## orthorhombic hafnium oxide [Pca2_1, No. 29], Sc_Hf-N_O associate, most favourable atomic arrangement for each defect charge
DD-r2SCAN results
remark: the supercell may bias an open shell's anisotropy; not checked against measurements
lowest principal elastic dipole moment at charge +1 and EF = Ev (positive sign: defect expands the lattice): 0.0 eV
intermediate principal component of the defect elastic dipole in charge state +1, Fermi energy at the valence-band maximum, positive for a defect that expands the host: 6.5 eV
maximum eigenvalue of the elastic dipole tensor Pij for q = +1 and EF = E_VBM (positive = expansive): 12.9 eV

## 4H-SiC [P63mc], Mg on Si's site next to interstitial F, in its lowest form at each charge
HSE results
remark: not checked against measurements
lowest principal elastic dipole moment at charge -1 and EF = Ev (positive sign: defect expands the lattice): 17.7 eV
intermediate principal component of the defect elastic dipole in charge state -1, Fermi energy at the valence-band maximum, positive for a defect that expands the host: 18.1 eV
maximum eigenvalue of the elastic dipole tensor Pij for q = -1 and EF = E_VBM (positive = expansive): 33.8 eV

## ordered Hf0.5Zr0.5O2 [Pc, No. 7], H_i-Y_Zr associate, chemically ordered alloy, most stable configuration at every charge state
r²SCAN results
remark: not checked against measurements
P_min (q = 0), lowest principal value of the elastic dipole tensor Pij (P > 0 for expansion): 6.4 eV
intermediate principal elastic dipole component, charge 0 (sign convention: positive = expansive): 11.1 eV
maximum eigenvalue of the elastic dipole tensor Pij for q = 0 (positive = expansive): 12.5 eV

## α-alumina [R-3c, No. 167], V_O-Ga_Al associate, most favourable atomic arrangement for each defect charge
HSE results
remark: not checked against measurements
lowest principal elastic dipole moment at charge +2 and EF = Ev (positive sign: defect expands the lattice): 4.0 eV
intermediate principal component of the defect elastic dipole in charge state +2, Fermi energy at the valence-band maximum, positive for a defect that expands the host: 5.3 eV
maximum eigenvalue of the elastic dipole tensor Pij for q = +2 and EF = E_VBM (positive = expansive): 20.6 eV

## wurtzite ZnO [P63mc], N on O's site next to interstitial Zn, in its lowest form at each charge
HSEsol results
remark: not checked against measurements
lowest principal elastic dipole moment at charge +2 and EF = Ev (positive sign: defect expands the lattice): 13.2 eV
intermediate principal component of the defect elastic dipole in charge state +2, Fermi energy at the valence-band maximum, positive for a defect that expands the host: 15.7 eV
maximum eigenvalue of the elastic dipole tensor Pij for q = +2 and EF = E_VBM (positive = expansive): 18.1 eV

## diamond cubic Si [Fd-3m], Bi on Si's site next to Pt on Si's site, in its lowest form at each charge
r²SCAN results
remark: the spin is unsure
lowest principal elastic dipole moment at charge +1 and EF = Ev (positive sign: defect expands the lattice): 3.4 eV
intermediate principal component of the defect elastic dipole in charge state +1, Fermi energy at the valence-band maximum, positive for a defect that expands the host: 3.4 eV
maximum eigenvalue of the elastic dipole tensor Pij for q = +1 and EF = E_VBM (positive = expansive): 20.2 eV

## alpha-gallium nitride, Zn_Ga-Li_Ga associate, most favourable atomic arrangement for each defect charge
DD-r2SCAN results
remark: the pair may not be bound; not checked against measurements
lowest principal elastic dipole moment at charge -3 and EF = Ev (positive sign: defect expands the lattice): 4.0 eV
intermediate principal component of the defect elastic dipole in charge state -3, Fermi energy at the valence-band maximum, positive for a defect that expands the host: 4.2 eV
maximum eigenvalue of the elastic dipole tensor Pij for q = -3 and EF = E_VBM (positive = expansive): 10.7 eV

## diamond (carbon), V_C-Mg_C associate, most favourable atomic arrangement for each defect charge
DD-r2SCAN results
remark: the spin is unsure
lowest principal elastic dipole moment at charge -1 and EF = Ev (positive sign: defect expands the lattice): 6.0 eV
intermediate principal component of the defect elastic dipole in charge state -1, Fermi energy at the valence-band maximum, positive for a defect that expands the host: 17.9 eV
maximum eigenvalue of the elastic dipole tensor Pij for q = -1 and EF = E_VBM (positive = expansive): 30.5 eV

## alpha-quartz SiO2 [P3221], As on Si's site next to C on O's site, in its lowest form at each charge
HSE results
remark: the supercell may bias an open shell's anisotropy; not checked against measurements
P_min (q = 0), lowest principal value of the elastic dipole tensor Pij (P > 0 for expansion): -6.2 eV
intermediate principal elastic dipole component, charge 0 (sign convention: positive = expansive): 5.8 eV
maximum eigenvalue of the elastic dipole tensor Pij for q = 0 (positive = expansive): 14.1 eV

## sinoite (disilicon dinitride oxide), V_O-C_N associate, most favourable atomic arrangement for each defect charge
r²SCAN results
remark: not checked against measurements
lowest principal elastic dipole moment at charge +1 and EF = Ev (positive sign: defect expands the lattice): -1.1 eV
intermediate principal component of the defect elastic dipole in charge state +1, Fermi energy at the valence-band maximum, positive for a defect that expands the host: 9.9 eV
maximum eigenvalue of the elastic dipole tensor Pij for q = +1 and EF = E_VBM (positive = expansive): 11.9 eV